DFT results

When orthorhombic GaIn3Tl2AuCs2 in No. 44 is calculated with r2SCAN+rVV10, the net spin moment is 0.00 μB per atom. When hexagonal Be3BaB in No. 194 is calculated with r²SCAN, the calculated E_gap is 0.00 eV.